SrAl₂Ge₂ (I4/mmm) by r2SCAN → volume-normalized absorption cross section of a small nanosphere in water (400–700 nm) 5.3 μm²/μm³, volume-normalized absorption cross section of a small nanosphere in water (700–1350 nm) 2.2 μm²/μm³